DFT results

harmonic transition-state theory on r²SCAN+rVV10//rev-vdW-DF2 predicts that N2O* → NO* + N* on Rh(111) precovered with 9.9 O/nm² (1.01 nm² cell) (remark: the same calculation in rev-vdW-DF2 missed its lab check on clean surfaces' barriers; the layer rearranges into a higher form than its reference, and a lower one may exist; the barrier may be far too high, as the path may not begin at the reactant's lowest pose; the search may have missed a lower arrangement of the layer; the saddle is mainly another motion than the bond's breaking; the slab's lower magnetic state isn't used) has a base-10 logarithm of the per-site reverse rate constant in s⁻¹ at 300 °C and unit coverages of 0.7.